[HSE06] VAgAl2 (space group P4/mmm), neutral Ag-on-vanadium antisite defect (Ag(V)), 32-atom supercell, elemental reference states (remark: doubtful: it includes the strain energy of another functional's geometry): defect formation enthalpy ΔH_f = 1.43 eV
[r2SCAN] Cd2Zn2Hg2S5Te (space group P1): electron band mass = 0.12 m0